Simulation summary

NiLa2SiN in P21/m by r2SCAN meta-GGA -> plasma frequency ωp 2.27 eV, RMS Fermi velocity 2.82 ×10⁵ m/s, resistivity–mean free path product (ρλ) 30.2 ×10⁻¹⁶ Ω m², ωp,min 1.20 eV, maximum Drude plasma frequency 3.50 eV, resistivity × MFP along the best axis 13.7 ×10⁻¹⁶ Ω m²
Ti6Ge2Sb in P-62m by r2SCAN meta-GGA -> ε″ (interband, 3 eV) 16, ε″ (interband, 5 eV) 12
La4GeSbTe2 in P2/m by r²SCAN+rVV10 -> unscreened free-electron (Drude) plasma energy 3.06 eV, minimum unscreened plasma energy over polarizations 3.00 eV, energy of the lowest plasmon mode 0.84 eV, transparency bandwidth above the plasmon resonance 0.11 eV, solar-weighted absorptance of an optically thick sample 65 %, visible light transmittance of a 10 nm film 46 %
Ba2MgTeO6 in Fm-3m by r2SCAN meta-GGA -> density of states effective mass for electrons 0.37 m_0, effective density of states for electrons at T = 300 K 5.8e+18 cm^-3, energy separation to the next conduction band 2.77 eV, mh 2.1 m_0, valence band DOS mass 7.0 m_0, Nv at 300 K 4.7e+20 cm^-3
Rb2Zr(IO3)6 in R-3 by r2SCAN meta-GGA -> I–O nearest-neighbor distance 1.80 angstrom, Zr–O nearest-neighbor distance 2.08 angstrom, Rb–O nearest-neighbor distance 3.01 angstrom
Hf4Ga2CN in P-3m1 by r2SCAN meta-GGA -> plasma frequency ωp 3.94 eV, RMS Fermi velocity 5.17 ×10⁵ m/s, resistivity–mean free path product (ρλ) 18.1 ×10⁻¹⁶ Ω m², ωp,min 3.35 eV, maximum Drude plasma frequency 4.20 eV, resistivity × MFP along the best axis 16.8 ×10⁻¹⁶ Ω m²
BeKF3 in P212121 by r2SCAN meta-GGA -> ΔEf -3.38 eV/atom
MnTa4Si in P4/mcc by r2SCAN meta-GGA -> average Bader volume per Ta atom 16.5 Å^3, average Bader volume per Mn atom 14.3 Å^3, average Bader volume per Si atom 17.1 Å^3
AgGdPbSe3 in P21/m by r²SCAN+rVV10 -> abs(CQ) for Gd 91.2 MHz, highest zero-field quadrupole resonance frequency of the Gd nuclei 50.8 MHz
PdMg8 in I4/mmm by r2SCAN meta-GGA -> ε″ (interband, 0.5 eV) 75, ε″ (interband, 0.75 eV) 39, ε″ (interband, 1 eV) 57, ε″ (interband, 1.25 eV) 63, ε″ (interband, 1.5 eV) 48, ε″ (interband, 2 eV) 17
Ba2SiAsP in Pmmn by r²SCAN+rVV10 -> ε″ (interband, 3 eV) 7.1, ε″ (interband, 5 eV) 6.6
Ra2CmOsO6 in Fm-3m by r2SCAN meta-GGA -> highest zero-field quadrupole resonance frequency of the O nuclei 1.00 MHz
Ga3MgSr in Cmcm by r2SCAN meta-GGA -> abs(CQ) for Mg 7.14 MHz, highest zero-field quadrupole resonance frequency of the Mg nuclei 2.02 MHz
Rh8Ca4P7 in P21/m by r2SCAN meta-GGA -> bulk resistivity times mean free path along the axis where the product is largest 61.8 ×10⁻¹⁶ Ω m²
Li4B9S9 in P-1 by r2SCAN meta-GGA -> density of states effective mass for electrons 2.9 m_0, effective density of states for electrons at T = 300 K 1.3e+20 cm^-3, energy separation to the next conduction band 0.15 eV, mh 3.4 m_0, valence band DOS mass 3.5 m_0, Nv at 300 K 1.7e+20 cm^-3
RhMg2Ge2 in C2/m by r2SCAN meta-GGA -> zz component of the Rh electric-field-gradient tensor in its principal axis system -5.39 ×10²¹ V/m², EFG asymmetry parameter η at the Rh site 0.05
BaB2S4 in R-3c by r²SCAN+rVV10 -> hole eff. mass (ab plane) 1.1 m_0
SnFeY4 in P-1 by r2SCAN meta-GGA -> g(EF) 0.48 per eV per atom
CaLa2P in R-3m by r²SCAN+rVV10 -> largest sphere-integrated spin magnetic moment 0.16 Bohr magnetons
KCO2N3 in P21/c by r²SCAN with spin–orbit coupling -> magnitude of the valence-band spin splitting 0.00 meV, valence-band spin-splitting strength αv 0.00 eV Å, conduction-band spin splitting 0.00 meV, conduction-band spin-splitting constant α 0.00 eV Å
In5MgCa4 in P4/mmm by r2SCAN meta-GGA -> absorption cross section per particle volume (C_abs/V) for a small sphere immersed in water, 400 to 700 nm 22 μm²/μm³, absorption cross section per particle volume (C_abs/V) for a small sphere immersed in water, 700 to 1350 nm 4.2 μm²/μm³
C10H7Cu3I2N2S in C2/m by r²SCAN+rVV10 -> in-plane electron mass 4.1 m_0, density of states effective mass for electrons 5.2 m_0, effective density of states for electrons at T = 300 K 2.9e+20 cm^-3, energy separation to the next conduction band 0.02 eV, mh 2.3 m_0, in-plane hole mass 1.6 m_0
Sc6Se5 in C2/m by r2SCAN meta-GGA -> ε″ (interband, 0.5 eV) 71, ε″ (interband, 0.75 eV) 60, ε″ (interband, 1 eV) 43, ε″ (interband, 1.25 eV) 21, ε″ (interband, 1.5 eV) 14, ε″ (interband, 2 eV) 6.9
CuTi(PO4)2 in P21/m by r²SCAN+U -> Cu 3d orbital occupancy per atom 9.2, centre of gravity of the occupied Cu 3d states with respect to the top of the valence band -2.90 eV, Ti 3d orbital occupancy per atom 1.9, centre of gravity of the occupied Ti 3d states with respect to the top of the valence band -3.67 eV, P 3p orbital occupancy per atom 1.0, centre of gravity of the occupied P 3p states with respect to the top of the valence band -5.22 eV
GaPtCs in Cmme by r²SCAN+rVV10 -> volume 41.9 Å3/atom
AuSe4S2Cl2 in P-1 by r²SCAN+rVV10 -> Au 5d orbital occupancy per atom 9.4, centre of gravity of the occupied Au 5d states with respect to the top of the valence band -4.12 eV, Se 4p orbital occupancy per atom 3.9, centre of gravity of the occupied Se 4p states with respect to the top of the valence band -3.97 eV, S 3p orbital occupancy per atom 4.1, centre of gravity of the occupied S 3p states with respect to the top of the valence band -3.74 eV
Ru in Fmm2 by r2SCAN meta-GGA -> ε″ (interband, 3 eV) 31, ε″ (interband, 5 eV) 7.1
Rh3UB in Pm-3m by r2SCAN meta-GGA -> mean Bader effective charge QB of U 1.63 e, mean Bader effective charge QB of Rh -0.53 e, mean Bader effective charge QB of B -0.04 e
Zn4Pt15Ni in P4/mmm by r2SCAN meta-GGA -> mean Bader effective charge QB of Ni 0.56 e, mean Bader effective charge QB of Pt -0.25 e, mean Bader effective charge QB of Zn 0.81 e
Sn5In2Ca4 in P2/m by r2SCAN meta-GGA -> closest In–In contact distance 2.91 angstrom, In–Sn nearest-neighbor distance 3.01 angstrom, closest Sn–Sn contact distance 3.17 angstrom, Ca–Sn nearest-neighbor distance 3.29 angstrom
Mg9YCa2 in R-3m by r2SCAN meta-GGA -> ε″ (interband, 0.5 eV) 72, ε″ (interband, 0.75 eV) 71, ε″ (interband, 1 eV) 45, ε″ (interband, 1.25 eV) 24, ε″ (interband, 1.5 eV) 13, ε″ (interband, 2 eV) 14
InAu8Si2 in C2/m by r2SCAN meta-GGA -> ε″ (interband, 0.5 eV) 80, ε″ (interband, 0.75 eV) 70, ε″ (interband, 1 eV) 57, ε″ (interband, 1.25 eV) 41, ε″ (interband, 1.5 eV) 31, ε″ (interband, 2 eV) 21